OFR2 gives SnAlW₃Nb₃ in R3 a N(E) within ~0.2 eV of EF of 0.534 states/eV per atom.
HSE06 predicts that Ag₄Ta₃Sc in I4mm has a N(E) within ~0.2 eV of EF of 0.393 states/eV per atom, a VRH shear modulus G of 47.27 GPa, an E_Hill of 126.8 GPa, a c11 of 262.2 GPa, a c12 of 39.05 GPa and a c13 of 105.7 GPa.
HSE06 predicts that NbMoCN in R3m has a N(E) within ~0.2 eV of EF of 0.282 states/eV per atom and a mean Fermi velocity ⟨vF⟩ of 6.746 10⁵ m/s.
LDA gives Hf₂Si in I4/mcm (+2.4% biaxial strain in the (001) plane, other dimensions held) a N(E) within ~0.2 eV of EF of 0.399 states/eV per atom, an energy difference ΔE with respect to the unstrained lattice of 22.67 meV/atom and a mean in-plane stress (negative in compression) of 8.190 GPa.
LDA (VWN) gives Pt₃Rh in Pmmm a N(E) within ~0.2 eV of EF of 1.874 states/eV per atom and a mean Fermi velocity ⟨vF⟩ of 3.197 10⁵ m/s.
PBEsol predicts that CoB in P6₃/mmc (on the lattice of PtB) has a N(E) within ~0.2 eV of EF of 0.562 states/eV per atom, a mean Fermi velocity ⟨vF⟩ of 1.713 10⁵ m/s and a highest spin moment of any atom of 0.000 Bohr magnetons.
r2SCAN predicts that GaCdZr₆ in Pm3̄ has a N(E) within ~0.2 eV of EF of 0.547 states/eV per atom.
r²SCAN+rVV10 gives Cu₂MgB₂ in I4/mmm a N(E) within ~0.2 eV of EF of 0.325 states/eV per atom.
PBEsol predicts that Ca2AuCu in Amm2 has a N(E) within ~0.2 eV of EF of 0.537 states/eV per atom, a mean Fermi velocity ⟨vF⟩ of 5.154 10⁵ m/s, a VRH shear modulus G of 21.37 GPa, an E_Hill of 55.72 GPa, a free-carrier plasma energy averaged over all directions of 4.648 eV and a bulk resistivity × MFP, directional mean of 14.33 10⁻¹⁶ Ω m².
LDA (VWN) gives W3TiC4 in P-6m2 a N(E) within ~0.2 eV of EF of 0.498 states/eV per atom and a highest spin moment of any atom of 0.001 Bohr magnetons.
LAK gives InRe in P6/mmm (on the lattice of MnIn) a N(E) within ~0.2 eV of EF of 0.381 states/eV per atom.
r2SCAN gives Ni2CuGa in P4/mmm (+2.25% shear strain between [110] and [001]) a N(E) within ~0.2 eV of EF of 0.313 states/eV per atom, an energy difference ΔE with respect to the unstrained lattice of 2.287 meV/atom and a shear component of the stress tensor of 2.861 GPa.
r2SCAN gives Ga₂Cu₂ZrY in P6̄m2 a N(E) within ~0.2 eV of EF of 0.748 states/eV per atom.
r²SCAN+SOC predicts that VNb2C2 in Immm has a N(E) within ~0.2 eV of EF of 0.441 states/eV per atom.
PBEsol gives Y4FeRuNi2 in I4/mmm (-1.5% biaxial strain in the (110) plane) a N(E) within ~0.2 eV of EF of 0.471 states/eV per atom, an energy difference ΔE with respect to the unstrained lattice of 5.342 meV/atom and a mean in-plane stress (negative in compression) of -3.192 GPa.
PBEsol predicts that Al₂Ni₃ZnHf₂ in P4̄m2 has a N(E) within ~0.2 eV of EF of 0.476 states/eV per atom, a VRH shear modulus G of 49.40 GPa, an E_Hill of 134.3 GPa, a c11 of 223.0 GPa, a c12 of 120.9 GPa and a c13 of 135.2 GPa.
PBEsol predicts that In₄N₂PAs in Pm has a N(E) within ~0.2 eV of EF of 0.161 states/eV per atom.
PBEsol gives AlCuTi in P4/nmm a N(E) within ~0.2 eV of EF of 0.612 states/eV per atom, a VRH shear modulus G of 60.11 GPa, an E_Hill of 156.2 GPa, a c11 of 193.0 GPa, a c12 of 79.22 GPa and a c13 of 112.8 GPa.
optB88-vdW predicts that La2Y2PSbBi2 in P2/m (-2.4% biaxial strain in the (100) plane) has a N(E) within ~0.2 eV of EF of 0.164 states/eV per atom.
HSE06 predicts that AuZr₄Hf in P4/mmm has a N(E) within ~0.2 eV of EF of 0.884 states/eV per atom, a VRH shear modulus G of 48.80 GPa, an E_Hill of 126.8 GPa, a c11 of 175.5 GPa, a c12 of 50.90 GPa and a c13 of 88.91 GPa.
HSE06 predicts that CaIrMnSi2 in I-4m2 has a N(E) within ~0.2 eV of EF of 0.340 states/eV per atom, a degree of spin polarisation around EF of 16.83 % and a highest spin moment of any atom of 3.703 Bohr magnetons.
PBEsol gives AlTi₂NbB in P4/mmm a N(E) within ~0.2 eV of EF of 0.613 states/eV per atom, a VRH shear modulus G of 92.31 GPa, an E_Hill of 230.0 GPa, a c11 of 320.3 GPa, a c12 of 49.66 GPa and a c13 of 67.42 GPa.
HSE06 predicts that Mg₃Pd₂Sc₃Si in P6̄2m (remark: doubtful) has a N(E) within ~0.2 eV of EF of 0.475 states/eV per atom.
HSE06 gives Al₅MoNbTi in P4/mmm a N(E) within ~0.2 eV of EF of 0.363 states/eV per atom.